{"compound": "CaRu3B2", "space_group": "P6/mmm", "method": "GGA-PBEsol", "lowest optical phonon frequency at Γ [cm^-1]": -108, "highest Γ-point phonon frequency without LO–TO splitting [cm^-1]": 621}
{"compound": "TlPbP2Se6", "space_group": "Pc, no. 7", "method": "r²SCAN", "formation energy [eV/atom]": -0.31}
{"compound": "BaFeGaO4", "space_group": "P321, no. 150", "method": "r²SCAN+U", "mean atomic volume [A^3/atom]": 16.1}
{"compound": "YTi2Si2", "space_group": "I4/mmm", "method": "r²SCAN", "net magnetic moment μ [μ_B/atom]": 0.00}
{"compound": "VFe4B8", "space_group": "Immm", "method": "r²SCAN", "formation energy [eV/atom]": -0.25}
{"compound": "Ti5Ga3", "space_group": "I4/mcm, no. 140", "method": "r²SCAN", "remark": "the magnetic order is undecided", "largest local moment [μB]": 0.65, "abs((N_↑ − N_↓)/(N_↑ + N_↓)) at EF [%]": 31}
{"compound": "NiV3S6", "space_group": "P-1, no. 2", "method": "r²SCAN", "largest local moment [μB]": 1.49, "μ_0M_s [T]": 0.21, "abs((N_↑ − N_↓)/(N_↑ + N_↓)) at EF [%]": 100}
{"compound": "AgF2 (silver difluoride)", "space_group": "I4/mcm, no. 140", "observed": "AgF2 (Pbca): density = 5.942 g/cm³ (293 K)", "method": "r²SCAN", "crystal density [g/cc]": 5.84, "formation energy with respect to competing phases [meV/atom]": 23, "cohesion energy [eV/atom]": 2.85}
{"compound": "TlCr2O4", "space_group": "Fd-3m, no. 227", "method": "r²SCAN+U", "remark": "the magnetic order is undecided", "largest local moment [μB]": 2.54, "μ_0M_s [T]": 0.00, "abs((N_↑ − N_↓)/(N_↑ + N_↓)) at EF [%]": 0.0, "energy by which FM order is favored over the best competing order [meV per magnetic atom]": -3}
{"compound": "Sr2Zn2SnN4", "space_group": "R-3m, no. 166", "method": "r²SCAN+rVV10", "bulk elastic modulus [GPa]": 136}
{"compound": "Cr2V3I12", "space_group": "C2/m, no. 12", "method": "r²SCAN+rVV10", "net magnetic moment μ [μ_B/atom]": 0.88}
{"compound": "VMoCr2Ge", "space_group": "R3m, no. 160", "method": "r²SCAN", "bulk elastic modulus [GPa]": 163}
{"compound": "Lu2TeO6", "space_group": "P2/c", "method": "DD-r²SCANH with spin-orbit coupling", "smallest vertical gap relative to the band gap Eg, both from DD-r2SCANH [eV]": 0.04}
{"compound": "LuCu4In", "space_group": "F-43m, no. 216", "method": "r²SCAN", "mean atomic volume [A^3/atom]": 14.9}
{"compound": "NaFe2O2N", "space_group": "P21, no. 4", "method": "HSE", "mean atomic volume [A^3/atom]": 12.9}
{"compound": "CaPtAs", "space_group": "I41md, no. 109", "method": "r²SCAN", "net Bader charge of platinum [e]": -1.00}
{"compound": "LiMg2Ag", "space_group": "Fm-3m, no. 225", "method": "GGA-PBE", "crystal density [g/cc]": 3.63, "formation energy with respect to competing phases [meV/atom]": -52, "cohesion energy [eV/atom]": 2.00, "Fermi-level density of states [per eV per atom]": 0.35}
{"compound": "Cs2RbYF6", "space_group": "C2/c, no. 15", "method": "HSE", "computed Eg^dir [eV]": 8.21}
{"compound": "MgS4", "space_group": "C2, no. 5", "method": "GW (G0W0@r²SCAN)", "computed E_gap [eV]": 3.63}
{"compound": "Gd2Mg3Au5", "space_group": "R-3m, no. 166", "method": "GGA-PBE", "crystal density [g/cc]": 10.86, "formation energy with respect to competing phases [meV/atom]": 13, "cohesion energy [eV/atom]": 3.43, "Fermi-level density of states [per eV per atom]": 0.55}
{"compound": "GdBrF", "space_group": "R3m, no. 160", "method": "r²SCAN+rVV10", "mean atomic volume [A^3/atom]": 22.0}
{"compound": "CsCd2Te3", "space_group": "P42/mmc, no. 131", "method": "r²SCAN+rVV10", "net magnetic moment μ [μ_B/atom]": 0.00}
{"compound": "LuBi", "space_group": "Pm-3m", "method": "r²SCAN", "crystal density [g/cc]": 11.46, "formation energy with respect to competing phases [meV/atom]": 399, "cohesion energy [eV/atom]": 3.82, "Fermi-level density of states [per eV per atom]": 0.51}
{"compound": "Rb4ZnBi2", "space_group": "C2221, no. 20", "method": "r²SCAN+rVV10", "computed E_gap [eV]": 0.78}
{"compound": "K3OCl", "space_group": "Pnma, no. 62", "method": "GGA-PBE", "mean atomic volume [A^3/atom]": 27.9}
{"compound": "TlAgCdSe2", "space_group": "P2/m", "method": "r²SCAN+rVV10", "crystal density [g/cc]": 7.33, "formation energy with respect to competing phases [meV/atom]": 32, "cohesion energy [eV/atom]": 2.89}
{"compound": "Hf2NiP", "space_group": "P21/m, no. 11", "method": "r²SCAN", "mean atomic volume [A^3/atom]": 16.1}
{"compound": "NaHfTaWO8", "space_group": "I-4", "method": "r²SCAN", "crystal density [g/cc]": 8.33, "formation energy with respect to competing phases [meV/atom]": 71, "cohesion energy [eV/atom]": 6.70}
{"compound": "Ba2SrPb2O7", "space_group": "Cmc21, no. 36", "method": "r²SCAN", "net magnetic moment μ [μ_B/atom]": 0.00}
{"compound": "MoCl3 (molybdenum trichloride)", "space_group": "P63/mcm, no. 193", "method": "r²SCAN+rVV10", "net magnetic moment μ [μ_B/atom]": 0.00}
{"compound": "TlIO3 (thallous iodate)", "space_group": "R3m, no. 160", "method": "HSE", "computed E_gap [eV]": 4.08}
{"compound": "Pa2Mo2O11", "space_group": "Pmm2", "method": "HSE", "computed Eg^dir [eV]": 3.12}